When Ta3Mo4 (space group I4/mmm) is calculated with HSE06, the heat of formation is -0.22 eV atom⁻¹.